According to PBE, rhodium aluminide (P3m1, no. 156) (on the lattice of RhCo) has a density of states within about 0.2 eV of the Fermi energy of 0.626 states/eV per atom and an average electron speed at the Fermi level of 5.136 10⁵ m/s.
According to PBEsol, LiCd3 (Pm-3m, no. 221) has a density of states within about 0.2 eV of the Fermi energy of 0.337 states/eV per atom, an average electron speed at the Fermi level of 11.88 10⁵ m/s, a G_Hill of 16.80 GPa, a Young's modulus E in the Hill approximation of 45.25 GPa, an elastic stiffness constant C11 of 62.06 GPa and an elastic stiffness constant C12 of 42.69 GPa.
At the PBEsol level, Ni2NBr (P-4m2, no. 115) (on the lattice of Ni2NCl) shows a density of states within about 0.2 eV of the Fermi energy of 0.758 states/eV per atom and an average electron speed at the Fermi level of 1.922 10⁵ m/s.
According to WC, CuFe5Pt2 (Cmmm, no. 65) has a density of states within about 0.2 eV of the Fermi energy of 0.799 states/eV per atom, a degree of spin polarisation around EF of -61.52 % and a maximum site-projected spin moment of 2.830 Bohr magnetons.
At the PBEsol level, RuPtO4 (Cmmm, no. 65) (+1.5% uniaxial strain along [010]) shows a density of states within about 0.2 eV of the Fermi energy of 0.614 states/eV per atom, a total energy per atom referenced to zero strain of 2.619 meV per atom and a longitudinal stress in uniaxial tension (+) or compression (−) of 5.625 GPa.
According to PBE, TiMo2CrB4 (Amm2, no. 38) (+2% biaxial strain in the (100) plane, other dimensions held) has a density of states within about 0.2 eV of the Fermi energy of 0.541 states/eV per atom, a degree of spin polarisation around EF of 14.31 %, a maximum site-projected spin moment of 0.668 Bohr magnetons, a total energy per atom referenced to zero strain of 15.39 meV per atom and a ⟨σ∥⟩ (tension positive) of 11.97 GPa.
According to PBEsol, titanium mononitride (P63/mmc, no. 194) has a density of states within about 0.2 eV of the Fermi energy of 0.353 states/eV per atom.
According to PBE, La2Ag4LiMg (P4/mmm, no. 123) has a density of states within about 0.2 eV of the Fermi energy of 0.797 states/eV per atom.
At the PBEsol level, GeZrCSn (P3m1, no. 156) shows a density of states within about 0.2 eV of the Fermi energy of 0.530 states/eV per atom and an average electron speed at the Fermi level of 3.554 10⁵ m/s.
At the AM05 level, MnP-type chromium monophosphide (Pnma, no. 62) (-3% biaxial strain in the (100) plane) shows a density of states within about 0.2 eV of the Fermi energy of 0.807 states/eV per atom.
According to optB86b-vdW, CsCl-type PdLi (Pm-3m) has a density of states within about 0.2 eV of the Fermi energy of 0.346 states/eV per atom and an average electron speed at the Fermi level of 7.483 10⁵ m/s.
At the optB88-vdW level, HfZrTiN3 (P3m1, no. 156) (+2.4% biaxial strain in the (0001) plane) shows a density of states within about 0.2 eV of the Fermi energy of 0.369 states/eV per atom.